Simulation summary

When an indium dopant on a gallium site complexed with an iron dopant on a gallium site (In$_{Ga}$–Fe$_{Ga}$) in wurtzite GaN (N↑ − N↓ equivalent to 4 μB at q = +1 and 5 μB at q = 0) is calculated with DFT-r2SCAN (remark: from an extrapolated curve; such values missed their lab check), the relaxation energy in charge state +1, from the equilibrium geometry of charge state 0 is 0.29 eV and the S (q = +1, from the q = 0 geometry) is 5.6.
When a molybdenum dopant on an aluminum site (Mo$_{Al}$) in α-Al$_{2}$O$_{3}$ [R-3c] (M$_{tot}$ = 0 μ_B at q = -3, M$_{tot}$ = 1 μ_B at q = -4, metastable state at q = -3) is calculated with DD-r²SCAN (remark: a lower electronic state was found; an unsure charge correction; such values missed their lab check), the relaxation energy in charge state -3, from the equilibrium geometry of charge state -4 is 1.12 eV, the S (q = -3, from the q = -4 geometry) is 15, the accepting-mode phonon energy ħΩ for charge state -3, along the -3/-4 configuration coordinate is 65 meV, the relaxation energy in charge state -4, from the equilibrium geometry of charge state -3 is 1.12 eV, the S (q = -4, from the q = -3 geometry) is 15 and the accepting-mode phonon energy ħΩ for charge state -4, along the -3/-4 configuration coordinate is 65 meV.
We ran DD-r²SCAN on a tantalum dopant on a hafnium site complexed with a barium dopant on a hafnium site (Ta$_{Hf}$–Ba$_{Hf}$) in monoclinic HfO$_{2}$ (N↑ − N↓ equivalent to 0 μB at q = +1 and 1 μB at q = 0) (remark: one charge is never the lowest (negative U); from an extrapolated curve; such values missed their lab check) and found that its relaxation energy in charge state +1, from the equilibrium geometry of charge state 0 is 2.61 eV and its S (q = +1, from the q = 0 geometry) is 51.
We ran DD-r²SCAN on a silicon antisite on the nitrogen site complexed with a boron dopant on a silicon site (Si$_{N}$–B$_{Si}$) in β-Si$_{3}$N$_{4}$ [P6$_{3}$/m] (N site with Si coordination number 3 and average bond distance 1.74 Å, supercell moment 1 μB for charge -1, 0 μB for charge -2, metastable atomic arrangement for charge -1) (remark: one charge is never the lowest (negative U); the same atoms are lower as another defect; such values missed their lab check) and found that its relaxation energy in charge state -1, from the equilibrium geometry of charge state -2 is 0.96 eV, its S (q = -1, from the q = -2 geometry) is 26, its accepting-mode phonon energy ħΩ for charge state -1, along the -1/-2 configuration coordinate is 30 meV, its relaxation energy in charge state -2, from the equilibrium geometry of charge state -1 is 0.95 eV, its S (q = -2, from the q = -1 geometry) is 25 and its accepting-mode phonon energy ħΩ for charge state -2, along the -1/-2 configuration coordinate is 32 meV.
When substitutional antimony complexed with substitutional arsenic (Sb$_{Si}$–As$_{Si}$) in diamond cubic Si [Fd-3m] (N↑ − N↓ equivalent to 1 μB at q = +1 and 0 μB at q = 0) is calculated with DD-r²SCAN (remark: it has rearranged away from the named sites; the pair isn't bound at some charges; from an extrapolated curve; such values missed their lab check), the relaxation energy in charge state 0, from the equilibrium geometry of charge state +1 is 0.25 eV.
We ran DD-r²SCAN on a vacant oxygen site complexed with a carbon dopant on an oxygen site (Va$_{O}$–C$_{O}$) in monoclinic Ga$_{2}$O$_{3}$ (first O site 4-coordinate by Ga, mean 2.01 Å, second O site 3-coordinate by Ga, mean 1.87 Å, spin-only moments 0 μB (charge +2) and 1 μB (charge +1), charge +1 in a higher-lying local minimum) (remark: one charge is never the lowest (negative U); from an extrapolated curve; such values missed their lab check) and found that its relaxation energy in charge state +1, from the equilibrium geometry of charge state +2 is 1.69 eV.
We ran DFT-r2SCAN on an oxygen interstitial defect complexed with a silicon antisite on the carbon site (O$_{i}$–Si$_{C}$) in 4H-SiC [P6$_{3}$mc] (C_h site, net magnetic moment 0 μB at q = +2 and 1 μB at q = +1, not the lowest-energy form but a metastable one at q = +1) (remark: one charge is never the lowest (negative U); such values missed their lab check) and found that its relaxation energy in charge state +2, from the equilibrium geometry of charge state +1 is 1.18 eV, its S (q = +2, from the q = +1 geometry) is 29, its accepting-mode phonon energy ħΩ for charge state +2, along the +2/+1 configuration coordinate is 39 meV, its relaxation energy in charge state +1, from the equilibrium geometry of charge state +2 is 0.85 eV, its S (q = +1, from the q = +2 geometry) is 25 and its accepting-mode phonon energy ħΩ for charge state +1, along the +2/+1 configuration coordinate is 31 meV.